When AlCu2GaO4 in P-3m1 (superlattice period 1 + 1) is calculated with revTPSS, the electron band mass is 0.54 m₀.
We ran DFT-PBEsol on Ba4Si2SeS7 in P1 and found that its electron band mass is 0.77 m₀.
When TaPtGa in F-43m is calculated with WC, the electron band mass is 0.19 m₀.
When K2Mg2PSb in P4mm is calculated with TASK, the electron band mass is 0.46 m₀.
When CdCs2GeS4 in I-4 is calculated with DFT-r2SCAN, the electron band mass is 0.48 m₀.
We ran MGGAC on PtSe4Sn in Imma and found that its electron band mass is 0.41 m₀.
We ran DFT-HSE06 on Ac4N2O3 in C2/m and found that its electron band mass is 0.49 m₀.
We ran TASK on GeP3SbSiZn2 in P1 and found that its electron band mass is 0.38 m₀.
When MgCu2SiTe3Se in Cm is calculated with DFT (LDA) (remark: doubtful), the electron band mass is 0.10 m₀.
When S6SeZn7 in R3m is calculated with PBEsol+D3(BJ), the electron band mass is 0.16 m₀.
When CdAg2ZrS4 in I-4 is calculated with DFT-HSE06, the electron band mass is 0.64 m₀.
We ran AM05+SOC on C7Sn in P-43m (remark: doubtful) and found that its electron band mass is 0.48 m₀.
We ran DFT-r2SCAN on RbCsAuBi in Ama2 and found that its electron band mass is 0.23 m₀.
We ran DFT (LDA) on CuAl2Se3Br in Cm and found that its electron band mass is 0.18 m₀.
When CsLiNaP in R3m is calculated with DFT-r2SCAN, the electron band mass is 0.20 m₀.
We ran DFT-r2SCAN on Hg4Pb3S4Sn in P3m1 and found that its electron band mass is 0.24 m₀.